Computed values

Formula & Symmetry & System & Theory & Conduction band minimum below the vacuum level [eV] \\
\hline
Li$_3$PSe$_4$(100) surface & I$\bar{4}$2m & 8.9 Å film & DFT (PBE) & 4.2 \\
ZrSn$_3$Se$_8$ & P$\bar{3}$m1 & 2D form, 2 layers & DFT-LDA & 6.0 \\